At the r2SCAN+rVV10 level, BaRhAs$_2$(001) in Cmcm, no. 63 shows a γ$_{surf}$ of 0.82 J/m^2.